Computed values

1. Zr6O2N in Pnnm: r²SCAN theoretical density 6.84 g/cm^3, energy relative to the most stable decomposition products 20 meV atom⁻¹, E_coh 6.72 eV/atom, total density of states (TDOS) at EF 0.50 per eV per atom